| formula | method | remark | result |
|---|---|---|---|
| single Hf atom on freestanding 1H-phase MoTe2 monolayer with two Te vacancies on opposite faces at nearest sites | HSE06+rVV10 on r2SCAN+rVV10 geometries | not checked against measurements; the saddle is unconfirmed; a trap on the path costs more to leave; leaving the opening costs more | cross-layer diffusion barrier starting at the landing site 0.77 eV |
| one S atom on free-standing monolayer 1H-WS2 with one S vacancy in the upper face | r2SCAN+rVV10 | r2SCAN+rVV10 missed the one such barrier measured; bonds of the sheet break open; the guest pulls one of the sheet's atoms from its place; the atom probably desorbs more easily than it passes; changing places with one of the sheet's atoms may be far easier | barrier to pass through the sheet from where it lands, from above 7.36 eV; penetration barrier from the landing site, approaching from below 3.16 eV |
| single Cs atom on freestanding pristine monolayer PtS2 in the 1T phase | RPBE on r2SCAN+rVV10 geometries | not checked against measurements | cross-layer diffusion barrier starting at the landing site 7.96 eV |
| one Sn atom on free-standing monolayer 1H-WSe2 with two neighbouring empty Se columns | r2SCAN+rVV10 | not checked against measurements; leaving the opening costs more | cross-layer diffusion barrier starting at the landing site 1.44 eV; penetration barrier through the sheet from the most stable site 1.61 eV |
| one Hf atom on free-standing graphene with a six-atom hole (one ring) whose 6 rim atoms each carry one F | rev-vdW-DF2 on r2SCAN+rVV10 geometries | not checked against measurements; a trap on the path costs more to leave | cross-layer diffusion barrier starting at the landing site 0.21 eV |
| system of one N atom and an unsupported 1H-WS2 monolayer with one vacant S site in its upper face | r2SCAN+rVV10 | r2SCAN+rVV10 missed the one such barrier measured; a lower path may be missing; the atom probably desorbs more easily than it passes | barrier to pass through the sheet from where it lands, from above 7.49 eV; penetration barrier from the landing site, approaching from below 2.31 eV |
| lone lead atom on a free-standing one-layer InSe membrane with one missing Se atom in the top face | r2SCAN+rVV10 | not checked against measurements; assumes that the spin changes freely | penetration barrier from above, relative to the landing site 1.76 eV; energy barrier for penetration through the sheet from below, measured from the landing site 1.21 eV |
| one N atom on free-standing graphene with a 21.8° tilt boundary of pentagons and heptagons | HSE06-D3(BJ) on r2SCAN+rVV10 geometries | r2SCAN+rVV10 missed the one such barrier measured; bonds of the sheet break open; only between two bound sites, not for getting free; leaving the opening costs more; partly strain, at r2SCAN+rVV10's lattice constant | barrier height for translocation through the sheet starting from where it lands 0.97 eV |